Q: What does r2SCAN+rVV10 give for a surface Hf atom (bonded to 6 O and H; 1.6 Å below the adsorbate-free surface's top heavy atom) beside the adsorbed product of the step O-Hf(NEtMe)3* → O-HfH(NEtMe)2* + MeN=CHMe (earlier: Hf(NEtMe)4 binds at O-H and loses NEtMe as HNEtMe) on hydroxylated m-HfO₂(-111) with terminal and bridging OH coverages of 2.3 and 2.3 nm⁻² (coverage 0.76 × 10¹⁴ cm⁻²) (remark: the product may have lower forms)?
A: The min. Hf-O bond distance is 2.02 Å, the d_max(Hf–O) is 2.20 Å and the length of the Hf–H bond is 2.03 Å.